a symmetry test for piezoelectricity gives KHoTi2O6 in Pbcm a maximum energy harvesting figure of merit e31,f²/ε of 0.0 GPa, a hydrostatic piezoelectric coefficient d_h of 0.0 pC/N, a highest piezoelectric charge constant in shear of 0.0 pC/N and a maximum thickness-shear electromechanical coupling coefficient k² of 0.0 %.

a symmetry test for piezoelectricity gives Na4Mg5Se5Cl4 in I4/mmm a maximum energy harvesting figure of merit e31,f²/ε of 0.0 GPa, a hydrostatic piezoelectric coefficient d_h of 0.0 pC/N, a highest piezoelectric charge constant in shear of 0.0 pC/N and a maximum thickness-shear electromechanical coupling coefficient k² of 0.0 %.